Task: estimate the DFT (PBEsol) result for Y2CoGa2 (space group C2/m).
Answer: Ga–neighbour distance averaged over the 3 closest atoms 2.541 Å

Task: estimate the DFT (r2SCAN) result for monoclinic ordered Tl₂In₁.₅Ga₀.₅C₃ (space group Pm, no. 6).
Answer: Ga–neighbour distance averaged over the 3 closest atoms 2.143 Å and Tl–neighbour distance averaged over the 3 closest atoms 2.318 Å

Q: What does DFT (r2SCAN) give for In3Ga3N5As (space group Cm)?
A: The Ga–neighbour distance averaged over the 3 closest atoms is 2.048 Å.